DFT results

| formula | space group | theory | Hund's coupling J in the frontier d bands by constrained RPA [eV] | ratio of the cost of moving an electron between two ions to its orbitals' spread by hopping | ratio U/W of the frontier d bands by constrained RPA | repulsion U in the frontier d bands by constrained RPA [eV] |
|---|---|---|---|---|---|---|
| Sr3RuO6 | P21/c, no. 14 | constrained RPA (on r2SCAN's bands without spin) | 0.21 | 3.11 | 3.15 | 2.6 |